According to r²SCAN, non-polar orthorhombic (Pbcn) HfO2 with Ca on 3.12% of the cation sites, compensating vacancies on 1.56% of the O sites and uncompensated vacancies on 1.56% of the O sites (stress-free, one quasi-random Hf31CaO62 cell) (remark: not checked against measurements) has a computed band gap (counting any defect levels) of 1.87 eV.
At the r2SCAN on HSE06 geometries level, the Ge self-interstitial in germanium-I (at the measured lattice, charge +1, spin 1/2, about Cs symmetry, nucleus: Ge with 4 Ge at 2.44 to 2.46 Å, 3.39 Å from the atom with the most spin, mean of 2 alike) (remark: this charge is never the stable one; the isotropic part lacks core polarization) shows a ⁷³Ge isotropic HF parameter a of -9.97 MHz and an anisotropic ⁷³Ge hyperfine coupling constant b (A∥ = a + 2b) of -0.35 MHz.
At the LAK on r2SCAN geometries level, an O atom (neighbours Ga at 1.84 Å (which has 4 O), Ga at 1.84 Å (4 O), Zn at 2.03 Å (4 O); 2.49 Å from the defect) at interstitial H (charge 0; as H on metal; nearest metals Zn at 1.7 Å, Zn at 1.8 Å, Ga at 3.2 Å, Ga at 3.3 Å and Ga at 3.3 Å) in amorphous oxide of Ga and Zn in the atomic ratio 1:1 (remark: a learned potential made the glass; the structure isn't a minimum in HSE06; this form is never the stable one in HSE06) shows a contact hyperfine parameter for O-17 of -33.9 MHz, a ¹⁷O HFC tensor principal value of least magnitude of -22.6 MHz, an intermediate-magnitude principal value of the ¹⁷O hyperfine tensor of -22.7 MHz and a principal ¹⁷O hyperfine coupling constant of largest magnitude of -56.4 MHz.
At the RPBE level, Pt on Co's site in fluorite-type CoSi2 (Fm-3m) (remark: not checked against measurements) shows an elastic dipole P, with Pij = P δij (positive for expansion of the host) of 9.8 eV.
According to HSE, oxygen vacancy with incorporated nitrogen near the interface between amorphous Al2O3 and the amorphous InGaZn4O7 beneath it (0.2 Å into the a-InGaZn4O7 from interface 2) (remark: one site in one model; a lower structure may be missing; includes a wider rearrangement of the stack; not checked against measurements) has an energy change on passivation, atoms exchanged with N2 molecules, Fermi level at midgap of amorphous InGaZn4O7 (negative if exothermic) of 1.16 eV and an E_reaction (passivation by NH3, −3/2 H2) at EF = E_midgap of a-InGaZn4O7, negative for exothermic of 2.27 eV.
According to r²SCAN, LuCoC2 (Amm2, orthorhombic) (r2SCAN-optimized geometry with lattice parameters a < b < c) has a G/A (ballistic) across (001) of 0.278 ×10¹⁵ S/m², a G/A (ballistic) across (100) of 0.463 ×10¹⁵ S/m², a G/A (ballistic) across (010) of 0.254 ×10¹⁵ S/m², a G/A (ballistic) across (110) of 0.409 ×10¹⁵ S/m², a G/A (ballistic) across (101) of 0.432 ×10¹⁵ S/m² and a G/A (ballistic) across (011) of 0.299 ×10¹⁵ S/m².
According to one-shot HSE06 on r2SCAN+rVV10 orbitals and geometries, a polar o-phase (Pca21) ZrO2 (011) film with 8 layers of metal ions and vacuum on both sides (c-axis polarization, 1 H2O added to each side of the slab, in-plane cell area 38 Å²) (remark: not checked against measurements; it may have no barrier to the lower form; sensitive to the arrangement of H; only metastable; the k-mesh can miss a band edge) has an electron affinity from the bulk CBM at the positive polar surface of 1.07 eV and an Eea relative to the bulk conduction-band edge (negatively polarised face) of 2.99 eV.
According to r2SCAN+rVV10, perovskite SrTiO3 with 4 Ca for Sr in 8 formula units (one quasi-random cell, (110) film at 0% biaxial strain, space group Pm) (remark: not checked against measurements; for one orientation of the dopants) has an average Sr bond length of 2.679 Å, a d_min of Sr bonds of 2.458 Å, an effective co-ordination number of strontium of 10.3, a largest Sr displacement magnitude u_max from ideal positions of 0.17 Å, an average Ca bond length of 2.513 Å and a d_min of Ca bonds of 2.379 Å.
At the r2SCAN molecular dynamics level, the recoil ejection of F from the surface of hydrogen-terminated Si0.5Ge0.5 (100)-(2×1) with singly capped dimer atoms, modified by adding 1.6 × 10¹⁴ cm⁻² of HF (7.8 eV primary knock-on atom F, 0.23 Å deeper than the outermost atom, 1 F–Si bond to the slab, directed along the normal toward vacuum, 1.22 nm² cell, 0 K, one simulation) shows a maximum restoring force F_max on F of 3.71 eV/Å, an upward displacement of the F atom at maximum force of 0.62 Å, a polar angle of the outgoing velocity as the F comes free of 26 °, a kinetic energy of the outgoing fluorine atom transverse to the surface normal as it comes free of 0.21 eV, a kinetic energy of the substrate when F clears the surface of 0.38 eV and a maximum displacement magnitude among slab atoms when the F recoil has just cleared the surface of 0.74 Å.
According to r2SCAN-D4//ωB97X-D3(BJ), the gas-phase complex formed between WF6 and HN(CH3)2 before protolysis releases HF and leaves W(N(CH3)2)F5 (singlet spin state) (remark: not checked against measurements) has an enthalpy change from the free reactants at 298 K of -63.6 kJ mol⁻¹.
According to detailed balance with unit sticking on rev-vdW-DF2, WF6 adsorbed on Si-terminated tetragonal WSi2(112) (remark: this method missed its lab check on binding energies) has a log10(k_des/s⁻¹) at 200 °C of 5.4, a log10(k_des/s⁻¹) at 300 °C of 7.1 and a log10(k_des/s⁻¹) at 400 °C of 8.2.
At the ωB97M-V/C-PCM//B3LYP-D4 level, Ge-Si bond oxidation in an aqueous medium with H2SO5 as the oxidizing agent (SiGe represented by a Ge(SiH3)(OH)2-SiH3 cluster) (3 extra explicit H2O, preassociated etchant at 1 mol/L, multistep oxidation) (remark: this method missed its lab check; a lower path may exist; ωB97M-V's barriers for Ge and SiGe are far above those from measured etch rates) shows a ΔG‡ at 25 °C (maximum rise in G from the reactants or any prior minimum) of 93.7 kJ mol⁻¹ and a lg(k/s⁻¹) per bond from Eyring theory at 25 °C and c(preassociated etchant) = 1 mol/L of -3.6.
At the PBE0-D3(BJ)//ωB97X-D3(BJ) level, the electron-induced loss of a singly charged iodine cation from gas-phase VI4 leaving neutral VI3 and 2 free electrons (remark: not checked against measurements; includes a large, rough spin-orbit shift) shows a thermodynamic energy threshold E_thr at 0 K of 12.15 eV.
At the ωB97M-V//r2SCAN+rVV10 level, (dimethylamino)trimethylsilane adsorbed on β-Si3N4(0001) with 6.0 OH and 6.0 NH per nm² (1.50 nm² cell) (remark: not checked against measurements; the slab has a lower form) shows a molecular adsorption energy (negative if bound) of -0.89 eV.
At the scalar-relativistic CCSD(T) level, an isolated neutral Ge–Ta atom pair (vs. Ecm, classical scattering on the repulsive part of V(r), lowest state found) (remark: not checked against measurements) shows a transport cross section at 100 eV of 4.57 Å².
At the GGA-PBEsol level, wurtzite Ga0.75Sc0.25N doped with 4.17% Y on the cation sites (zero external stress, random alloy modelled by one Ga34Sc12Y2N48 SQS) (remark: not checked against measurements) shows a unit-cell dimension a of 3.297 Å and a lattice parameter c of 5.203 Å.